Calculated properties

Formula & System & Method & Remark & Mixing enthalpy ΔH_mix with respect to TaPtS3Se and TaPtS3Te in the same 2D structure [meV/atom] \\
\hline
Ta2Pt2S6TeSe & atomically thin sheet & revPBE & doubtful: it includes the strain energy of another functional's geometry & -0.333 \\